Computed values

crystal	symmetry	method	effective mass of electrons [m0]	measured
SrCd2O3	Immm	r²SCAN	0.23	-
Cu2MnF8	No. 121	r²SCAN+U	9.90	-
FrTlSb	No. 12	r²SCAN+rVV10	0.35	-
Li2SrCaSb2	P-3m1	r²SCAN+rVV10	0.41	-
ZnFeP2O7	No. 2	r²SCAN+U	0.61	-
PbRhIO6	P312	r²SCAN	0.69	-
LiSrIrF6	P312	r²SCAN	7.30	-
La2ZrN2S2	No. 139	r²SCAN	0.34	-
LiOH·H2O	No. 12	r²SCAN+rVV10	0.56	-
BaGaAlS4	No. 125	r²SCAN+rVV10	0.41	-
Ca2NF	No. 160	r²SCAN	0.45	-
K3Cr3TiO8	No. 166	r²SCAN+U	3.20	-
stetindite (CeSiO4)	-	r²SCAN	37.00	-
Cu2HfSe2S	No. 12	r²SCAN	0.86	-
Ag2TcF6	No. 136	r²SCAN	4.70	-
TlFe2Cl6	No. 5	r²SCAN+U+rVV10	12.00	-
SiO2	No. 2	r²SCAN	0.66	SiO2 (amorphous): electron mass = 0.5 m_e (film, tunnelling effective mass, thermally grown thin oxide, Fowler-Nordheim tunnelling)
MnP2O7	No. 176	r²SCAN+U	4.90	-
La3Y13O24	No. 5	r²SCAN	0.67	-
CsPbCoCl5	C2/c	r²SCAN+U+rVV10	11.00	-
C12H8CuI2N2O4	No. 14	r²SCAN+rVV10	49.00	-
Li(NH3)B3H8	Cc	r²SCAN+rVV10	1.10	-
SrCaCrF7	Pnma	r²SCAN+U	9.40	-
BaRuOF4	No. 57	r²SCAN	41.00	-
K2CuRhBr6	No. 225	r²SCAN+rVV10	0.33	-
LiBaScS3	No. 63	r²SCAN	0.58	-
LaMoO4	No. 88	r²SCAN+U	3.30	-
LiMn(SO4)F	No. 2	r²SCAN+U	0.60	-
CdCl6	No. 2	r²SCAN+rVV10	0.75	-
Li2HfSe2S	No. 71	r²SCAN	0.45	-
Na2CeNpN4	No. 10	r²SCAN	3.50	-
La6RhGe2S14	No. 1	r²SCAN	2.60	-